DFT results

[DFT-PBEsol] Cs₃CeBr₆ (cesium cerium bromide) (Fm3̄m), pressure: 1.5 GPa: a-axis length = 12.03 Å, crystal density = 3.884 g/cm3, average nearest-neighbor distance ⟨d_NN⟩ = 3.143 Å
[DFT-PBEsol] LaY3O6 (R3): average electron effective mass = 0.54 m₀
[DFT (LDA)] KScTi₂O₆ (potassium scandium titanium oxide) (Pmm2): atomic volume = 11.9 Å³/atom
[DFT-PBE] Cu₂BrI (R3m): atomic volume = 25.7 Å³/atom
[DFT-PBEsol] ScGaN₂ (scandium gallium nitride) (R3̄m), biaxially strained by -0.5% in the (0001) plane (remark: without LO-TO splitting): highest optical phonon frequency at Γ = 645 cm⁻¹
[DFT-PBE] Hf2TiN3 (I4/mmm): formation energy = -1.74 eV atom⁻¹
[MACE-MPA-0 (machine-learned potential)] CsNiCl3 (R-3m): formation energy = -1.27 eV atom⁻¹
[DFT (LDA)] PbSi3C2Ge2 (P3m1): density of states within about 0.4 eV of the Fermi energy = 0.245 states/eV per atom
[MACE-MPA-0 (machine-learned potential)] IrPtNi₂Si₄ (iridium platinum nickel silicide) (Pm), biaxially strained by -2.4% in the (100) plane: atomic volume = 13.2 Å³/atom
[HSE06@PBE] BaSrHf₂O₆ (barium strontium hafnium oxide) (P4/mmm), applied [001]–[110] shear of +4.5%: calculated band gap = 5.21 eV
[DFT (r2SCAN)] TiSiN₂O (Cc), biaxially strained by -1.2% in the (010) plane: a-axis length = 9.431 Å, lattice parameter b = 5.875 Å, lattice constant c = 5.023 Å, crystal density = 2.863 g/cm3, average nearest-neighbor distance ⟨d_NN⟩ = 1.702 Å, minimum distance from Ti to its nearest neighbors = 1.811 Å
[DFT-PBEsol] Cs₂HgS₂ (cesium mercury sulfide) (Pbam): atomic volume = 36.2 Å³/atom
[PET-OMat-S (machine-learned potential)] CdGeNSb (P3m1): atomic volume = 22.9 Å³/atom
[HSE06@PBE] Ag₂TaNbO₆ (silver tantalum niobium oxide) (R3): calculated minimum vertical band gap = 3.785 eV
[DFT-PBEsol] NaI (sodium iodide) (Fm3̄m), biaxially strained by +1% in the (111) plane: average electron effective mass = 0.26 m₀
[PET-MAD-S 1.6 (machine-learned potential)] InW3 (Fm-3m): shear modulus (VRH average) = 49.30 GPa, Young's modulus (Voigt–Reuss–Hill average) = 138.6 GPa, elastic stiffness c11 = 251.8 GPa, elastic stiffness c12 = 240.5 GPa, elastic stiffness c44 = 138.4 GPa, Poisson's ratio from the Hill-averaged bulk and shear moduli = 0.405